Calculated properties

| formula | space group | case | functional | remark | result |
|---|---|---|---|---|---|
| orthorhombic PbO2 | Pnma | uniaxial strain ∥ [010]: +3%, transverse dimensions constant | DFT-r2SCAN | doubtful: the average over energy may be far from the value at the Fermi level itself, and can even change the other way | near-Fermi-level density of states (DOS, window half-width ≈ 0.4 eV) 0.546 states/eV per atom |
| monoclinic TiRuO4 | C2/m | - | DFT (LDA) | - | near-Fermi-level density of states (DOS, window half-width ≈ 0.4 eV) 0.625 states/eV per atom; degree of spin polarisation around E_F -19.47 %; largest local spin magnetic moment μ_spin 1.126 Bohr magnetons |
| TaSe5 | Cmcm | at 4.5 GPa | r2SCAN+D3(BJ)-ATM | - | near-Fermi-level density of states (DOS, window half-width ≈ 0.4 eV) 0.319 states/eV per atom |
| Y2Mo2O7 pyrochlore | - | - | optPBE-vdW | - | near-Fermi-level density of states (DOS, window half-width ≈ 0.4 eV) 0.293 states/eV per atom; degree of spin polarisation around E_F 88.31 %; largest local spin magnetic moment μ_spin 1.703 Bohr magnetons |
| CuO | Cmce | - | WC | - | near-Fermi-level density of states (DOS, window half-width ≈ 0.4 eV) 0.727 states/eV per atom |
| monoclinic In6NSb2PAs2 | Cm | +2.4% equibiaxial strain in (001), other strain components zero | DFT (LDA) | - | near-Fermi-level density of states (DOS, window half-width ≈ 0.4 eV) 0.158 states/eV per atom |
| trigonal InAl2NP2 | P3m1 | - | r2SCAN-L | - | near-Fermi-level density of states (DOS, window half-width ≈ 0.4 eV) 0.062 states/eV per atom |
| HfFeRhIn | P-42m | - | DFT (LDA) | - | near-Fermi-level density of states (DOS, window half-width ≈ 0.4 eV) 0.573 states/eV per atom |
| trigonal TiSn3S7Te | P3m1 | +1.2% [11-20] uniaxial strain | rev-vdW-DF2 | doubtful: the average over energy may be far from the value at the Fermi level itself, and can even change the other way | near-Fermi-level density of states (DOS, window half-width ≈ 0.4 eV) 0.353 states/eV per atom |
| rhombohedral Zr2WTi2C5 | R-3m | - | DFT-HSE06 | - | near-Fermi-level density of states (DOS, window half-width ≈ 0.4 eV) 0.172 states/eV per atom |
| monoclinic Sn3Bi2Se3Te3 | C2/m | - | DFT-HSE06 | - | near-Fermi-level density of states (DOS, window half-width ≈ 0.4 eV) 0.205 states/eV per atom |
| trigonal HfNbS4 | P-3m1 | uniaxial strain ∥ [1-100]: +2.4%, transverse dimensions constant | DFT (LDA) | - | near-Fermi-level density of states (DOS, window half-width ≈ 0.4 eV) 0.383 states/eV per atom |
| rhombohedral Mo3Si4C7 | R3m | - | DFT-PBEsol | doubtful: the average over energy may be far from the value at the Fermi level itself, and can even change the other way | near-Fermi-level density of states (DOS, window half-width ≈ 0.4 eV) 0.356 states/eV per atom |
| HfTi3Se8 | C2/m | at 1 GPa | vdW-DF2 | - | near-Fermi-level density of states (DOS, window half-width ≈ 0.4 eV) 0.292 states/eV per atom |
| triclinic YIn2Hf3C5N | P1 | - | DFT-PBEsol | - | near-Fermi-level density of states (DOS, window half-width ≈ 0.4 eV) 0.396 states/eV per atom |
| trigonal AuNiF6 | P-3 | - | DFT-HSE06 | - | near-Fermi-level density of states (DOS, window half-width ≈ 0.4 eV) 0.142 states/eV per atom; degree of spin polarisation around E_F -99.83 %; largest local spin magnetic moment μ_spin 1.735 Bohr magnetons |